Calculated properties

According to scalar-relativistic ωB97M-V, an isolated pair of neutral H and Cd atoms (lowest electronic state found, relative to the separate atoms) (remark: not checked against measurements) has an E_int at R = 1.2 Å of 2.315 eV, an E_int at R = 1.3 Å of 0.888 eV, an E_int at R = 1.4 Å of 0.002 eV and an E_int at R = 1.5 Å of -0.519 eV. According to scalar-relativistic MP2, an isolated system of one neutral argon atom and one neutral germanium atom (lowest-energy electronic solution found, vs. two non-interacting atoms) (remark: not checked against measurements) has an E_int at R = 0.4 Å of 2066.0 eV, an E_int at R = 0.45 Å of 1525.7 eV, an E_int at R = 0.5 Å of 1125.4 eV, an E_int at R = 0.6 Å of 608.3 eV, an E_int at R = 0.7 Å of 356.0 eV and an E_int at R = 0.8 Å of 224.5 eV. At the scalar-relativistic ωB97M-V level, an isolated system of one neutral tin atom and one neutral iridium atom (lowest-energy electronic solution found, vs. two non-interacting atoms) (remark: not checked against measurements; lacks spin-orbit coupling, which matters here) shows an E_int at R = 1.8 Å of 5.484 eV, an E_int at R = 2 Å of -0.746 eV and an E_int at R = 2.2 Å of -2.930 eV. At the scalar-relativistic PBE0 level, a pair of neutral Ge atoms in vacuum (lowest-energy electronic solution found, vs. two non-interacting atoms) (remark: not checked against measurements) shows an E_int at R = 2 Å of -2.045 eV. According to scalar-relativistic CCSD(T), an isolated system of one neutral oxygen atom and one neutral lutetium atom (lowest-energy electronic solution found, vs. two non-interacting atoms) (remark: not checked against measurements) has an E_int at R = 0.2 Å of 8985.4 eV, an E_int at R = 0.25 Å of 5472.4 eV, an E_int at R = 0.3 Å of 3552.2 eV, an E_int at R = 0.35 Å of 2373.8 eV, an E_int at R = 0.4 Å of 1627.2 eV and an E_int at R = 0.45 Å of 1147.7 eV. At the scalar-relativistic LDA level, an isolated system of one neutral nitrogen atom and one neutral barium atom (lowest-energy electronic solution found, vs. two non-interacting atoms) (remark: not checked against measurements) shows an E_int at R = 1.1 Å of 35.90 eV, an E_int at R = 1.2 Å of 19.61 eV, an E_int at R = 1.3 Å of 9.736 eV, an E_int at R = 1.4 Å of 3.825 eV, an E_int at R = 1.5 Å of 0.319 eV and an E_int at R = 1.6 Å of -1.739 eV. According to scalar-relativistic Hartree-Fock, an isolated pair of neutral W atoms (lowest electronic state found, relative to the separate atoms) (remark: not checked against measurements; lacks spin-orbit coupling, which matters here) has an E_int at R = 1.1 Å of 161.9 eV, an E_int at R = 1.2 Å of 98.17 eV, an E_int at R = 1.3 Å of 59.51 eV, an E_int at R = 1.4 Å of 36.03 eV, an E_int at R = 1.5 Å of 21.99 eV and an E_int at R = 1.6 Å of 13.63 eV. According to scalar-relativistic CCSD(T), an isolated system of one neutral helium atom and one neutral tin atom (lowest-energy electronic solution found, vs. two non-interacting atoms) (remark: not checked against measurements) has an E_int at R = 0.1 Å of 6729.2 eV, an E_int at R = 0.125 Å of 4644.8 eV, an E_int at R = 0.15 Å of 3383.1 eV, an E_int at R = 0.2 Å of 2013.9 eV, an E_int at R = 0.25 Å of 1306.3 eV and an E_int at R = 0.3 Å of 877.6 eV. According to scalar-relativistic ωB97M-V, an isolated pair of neutral Ne and Os atoms (lowest electronic state found, relative to the separate atoms) (remark: not checked against measurements) has an E_int at R = 0.6 Å of 605.9 eV, an E_int at R = 0.7 Å of 343.5 eV and an E_int at R = 0.8 Å of 205.6 eV. According to scalar-relativistic Hartree-Fock, an isolated pair of neutral Fe and Sn atoms (lowest electronic state found, relative to the separate atoms) (remark: not checked against measurements) has an E_int at R = 0.7 Å of 625.1 eV, an E_int at R = 0.8 Å of 386.2 eV, an E_int at R = 0.9 Å of 250.2 eV, an E_int at R = 1 Å of 164.8 eV, an E_int at R = 1.1 Å of 109.1 eV and an E_int at R = 1.2 Å of 72.41 eV. At the scalar-relativistic MP2 level, an isolated system of one neutral hydrogen atom and one neutral nitrogen atom (lowest-energy electronic solution found, vs. two non-interacting atoms) (remark: not checked against measurements) shows an E_int at R = 0.25 Å of 140.6 eV, an E_int at R = 0.3 Å of 95.02 eV, an E_int at R = 0.35 Å of 64.85 eV, an E_int at R = 0.4 Å of 44.27 eV, an E_int at R = 0.45 Å of 29.96 eV and an E_int at R = 0.5 Å of 19.90 eV. At the scalar-relativistic r²SCAN level, an isolated pair of neutral Sr and W atoms (lowest electronic state found, relative to the separate atoms) (remark: not checked against measurements) shows an E_int at R = 0.8 Å of 585.7 eV, an E_int at R = 0.9 Å of 362.3 eV and an E_int at R = 1 Å of 227.0 eV. At the scalar-relativistic Hartree-Fock level, an isolated system of one neutral calcium atom and one neutral bromine atom (lowest-energy electronic solution found, vs. two non-interacting atoms) (remark: not checked against measurements) shows an E_int at R = 0.25 Å of 7686.6 eV, an E_int at R = 0.3 Å of 5012.5 eV, an E_int at R = 0.35 Å of 3466.2 eV, an E_int at R = 0.4 Å of 2496.2 eV, an E_int at R = 0.45 Å of 1772.4 eV and an E_int at R = 0.5 Å of 1279.0 eV. According to scalar-relativistic PBE0, an isolated pair of neutral Te and Hg atoms (lowest electronic state found, relative to the separate atoms) (remark: not checked against measurements) has an E_int at R = 1.5 Å of 39.21 eV, an E_int at R = 1.6 Å of 25.36 eV, an E_int at R = 1.8 Å of 10.20 eV, an E_int at R = 2 Å of 3.615 eV, an E_int at R = 2.2 Å of 0.910 eV and an E_int at R = 2.4 Å of -0.021 eV. According to scalar-relativistic PBE0, an isolated system of one neutral gallium atom and one neutral technetium atom (lowest-energy electronic solution found, vs. two non-interacting atoms) (remark: not checked against measurements) has an E_int at R = 0.3 Å of 8431.2 eV, an E_int at R = 0.35 Å of 5668.5 eV, an E_int at R = 0.4 Å of 3920.4 eV, an E_int at R = 0.45 Å of 2814.1 eV, an E_int at R = 0.5 Å of 2070.1 eV and an E_int at R = 0.6 Å of 1084.9 eV. At the scalar-relativistic Hartree-Fock level, an isolated system of one neutral molybdenum atom and one neutral xenon atom (lowest-energy electronic solution found, vs. two non-interacting atoms) (remark: not checked against measurements) shows an E_int at R = 1.4 Å of 65.45 eV, an E_int at R = 1.5 Å of 45.53 eV, an E_int at R = 1.6 Å of 32.08 eV, an E_int at R = 1.8 Å of 16.55 eV, an E_int at R = 2 Å of 8.712 eV and an E_int at R = 2.2 Å of 4.557 eV. According to scalar-relativistic ωB97M-V, an isolated system of one neutral platinum atom and one neutral bismuth atom (lowest-energy electronic solution found, vs. two non-interacting atoms) (remark: not checked against measurements) has an E_int at R = 0.45 Å of 8358.2 eV, an E_int at R = 0.5 Å of 5827.9 eV, an E_int at R = 0.6 Å of 3082.0 eV, an E_int at R = 0.7 Å of 1751.2 eV, an E_int at R = 0.8 Å of 1035.5 eV and an E_int at R = 0.9 Å of 633.5 eV. At the scalar-relativistic Hartree-Fock level, an isolated system of one neutral calcium atom and one neutral antimony atom (lowest-energy electronic solution found, vs. two non-interacting atoms) (remark: not checked against measurements) shows an E_int at R = 2 Å of 6.327 eV, an E_int at R = 2.2 Å of 3.570 eV, an E_int at R = 2.4 Å of 1.764 eV and an E_int at R = 2.6 Å of 0.514 eV. At the scalar-relativistic ωB97M-V level, an isolated pair of neutral Mg and Mo atoms (lowest electronic state found, relative to the separate atoms) (remark: not checked against measurements) shows an E_int at R = 0.2 Å of 9411.7 eV, an E_int at R = 0.25 Å of 5796.6 eV, an E_int at R = 0.3 Å of 3775.1 eV, an E_int at R = 0.35 Å of 2592.8 eV, an E_int at R = 0.4 Å of 1861.8 eV and an E_int at R = 0.45 Å of 1371.0 eV. At the scalar-relativistic Hartree-Fock level, an isolated system of one neutral aluminum atom and one neutral tungsten atom (lowest-energy electronic solution found, vs. two non-interacting atoms) (remark: not checked against measurements; lacks spin-orbit coupling, which matters here) shows an E_int at R = 0.9 Å of 183.8 eV, an E_int at R = 1 Å of 120.4 eV, an E_int at R = 1.1 Å of 78.36 eV, an E_int at R = 1.2 Å of 51.50 eV, an E_int at R = 1.3 Å of 34.57 eV and an E_int at R = 1.4 Å of 23.84 eV. According to scalar-relativistic Hartree-Fock, an isolated system of one neutral neon atom and one neutral tellurium atom (lowest-energy electronic solution found, vs. two non-interacting atoms) (remark: not checked against measurements) has an E_int at R = 0.2 Å of 9399.3 eV, an E_int at R = 0.25 Å of 5791.2 eV, an E_int at R = 0.3 Å of 3834.2 eV, an E_int at R = 0.35 Å of 2676.8 eV, an E_int at R = 0.4 Å of 1915.2 eV and an E_int at R = 0.45 Å of 1384.9 eV. According to scalar-relativistic Hartree-Fock, an isolated pair of neutral Na and Cd atoms (lowest electronic state found, relative to the separate atoms) (remark: not checked against measurements) has an E_int at R = 3 Å of 0.208 eV. According to scalar-relativistic Hartree-Fock, an isolated system of one neutral manganese atom and one neutral bismuth atom (lowest-energy electronic solution found, vs. two non-interacting atoms) (remark: not checked against measurements; lacks spin-orbit coupling, which matters here) has an E_int at R = 1 Å of 208.0 eV, an E_int at R = 1.1 Å of 140.6 eV, an E_int at R = 1.2 Å of 95.47 eV, an E_int at R = 1.3 Å of 64.58 eV, an E_int at R = 1.4 Å of 43.75 eV and an E_int at R = 1.5 Å of 30.07 eV. According to scalar-relativistic PBE0, an isolated system of one neutral tellurium atom and one neutral iridium atom (lowest-energy electronic solution found, vs. two non-interacting atoms) (remark: not checked against measurements) has an E_int at R = 0.4 Å of 8600.1 eV, an E_int at R = 0.45 Å of 5978.8 eV, an E_int at R = 0.5 Å of 4302.5 eV, an E_int at R = 0.6 Å of 2390.8 eV, an E_int at R = 0.7 Å of 1377.1 eV and an E_int at R = 0.8 Å of 816.0 eV.